At the r2SCAN level, Ag2HgGeS4 [I-42m, tetragonal] shows a formation energy per atom of -0.29 eV per atom.
At the r2SCAN level, calcium indium sulfide (CaIn2S4) [Imma, orthorhombic] shows a formation energy per atom of -1.21 eV per atom.
According to r²SCAN+U, Ca3AgV4(PO4)8 [C2/m] has a formation energy per atom of -2.60 eV per atom.
According to r²SCAN+U, Ca2BiCrO6 [P2_1/c, monoclinic] has a formation energy per atom of -2.36 eV per atom.
According to r2SCAN, Ni4Cu5 [I4/mmm, tetragonal] has a formation energy per atom of 0.04 eV per atom.
According to r²SCAN+rVV10, TbB [R-3m, rhombohedral] has a formation energy per atom of -0.45 eV per atom.
At the r2SCAN level, TaNb7Si8O32 [I-42m, tetragonal] shows a formation energy per atom of -2.81 eV per atom.
According to r2SCAN, ZrIrAl5 [P4/mmm, tetragonal] has a formation energy per atom of -0.69 eV per atom.